We ran ωB97M-V//ωB97X-D3(BJ) on gaseous LaCl3(AsH3) (name: (arsine)trichlorolanthanum) and found that its Cl 3p AO contribution to the ionized MO (vertical ionization) is 73 %, its As 4p AO contribution to the ionized MO (vertical ionization) is 16 % and its √⟨r²⟩ of the orbital emptied upon vertical ionization is 2.7 angstrom.